Simulation summary

TiSSe (space group P-6m2)
functional: PBE+D3(BJ)
density of states within about 0.4 eV of the Fermi level: 0.368 states/eV per atom

NaFeSn2O6 (space group C2/c), ferromagnetically ordered
functional: LDA
remark: doubtful: it includes the strain energy of another functional's geometry
energy of formation: -1.7 eV/atom

ordered Ta0.5Nb0.5N (space group Pm), uniaxial strain ε = -1% along [100]
functional: r2SCAN
lattice constant a: 5.168 Å
lattice constant b: 2.916 Å
lattice constant c: 9.075 Å
density: 10.99 g/cm³
mean distance to the nearest neighbour: 2.074 Å
shortest distance from Nb to its first shell of neighbours: 2.166 Å

ordered Sn0.5Ge0.25Si0.25O2 (space group Cmmm)
functional: HSE06@PBE
computed band gap: 3.3 eV

FeCoNi2 (space group Pmm2), ε_biax = +1.2% in the (100) plane
functional: PBEsol
computed band gap: 0.0 eV

PtPdSe4 (space group P21/c), -0.8% uniaxial strain along [001]
functional: PBEsol
volume: 22 Å³/atom

Cd6SSe5 (space group R3)
functional: Stillinger-Weber (force field)
shear modulus (Hill average): 32.77 GPa
Young's modulus (Hill average): 81.95 GPa
elastic constant C11: 100.3 GPa
elastic constant C12: 34.04 GPa
elastic constant C13: 29.80 GPa
elastic constant C33: 104.5 GPa

orthorhombic perovskite BaPbO3, uniaxial strain ε = -0.5% along [100]
functional: r2SCAN
lowest optical phonon at the zone centre (negative if imaginary): 62.09 cm⁻¹

Y3ScAu4 (space group Im-3m)
functional: PET-OMat-S (machine-learned potential)
energy of formation: -0.8 eV/atom

PtIrSi (space group F-43m)
functional: optB88-vdW
density of states within about 0.2 eV of the Fermi level: 0.296 states/eV per atom
mean Fermi velocity: 10.49 10⁵ m/s

ordered Ga0.5Al0.5P (space group Pmn21)
functional: PBEsol
density: 3.246 g/cm³
mean distance to the nearest neighbour: 2.358 Å
lattice constant a: 3.847 Å
lattice constant b: 6.664 Å
lattice constant c: 6.332 Å
mean distance from the P site to its 4 nearest neighbours: 2.362 Å

GeSn4 (space group R-3m), +1.2% uniaxial strain along [010]
functional: SevenNet-l3i5 (machine-learned potential)
volume: 33 Å³/atom